Calculated properties

formula & symmetry & case & functional & electron affinity [eV] \\
\hline
NiCl$_{2}$ (nickel chloride) & P6$_{3}$mc, hexagonal & ultrathin sheet, 1 layer & MS2 & 4.73 \\
SnPt$_{2}$S$_{2}$Se$_{4}$ & C2/m, monoclinic & ultrathin sheet, 1 layer & optB88-vdW & 4.57 \\